With RPBE, we obtain for NbAl$_3$ (space group I4/mmm) (D022 structure, in biaxial tension in (110), equal strains in the plane, free along its normal) (remark: not checked against measurements; in r2SCAN an instability sets in before the peak) an ideal biaxial strength (first maximum of the true stress) of 21.9 GPa and a nominal equibiaxial strain at the stress maximum of 18 %.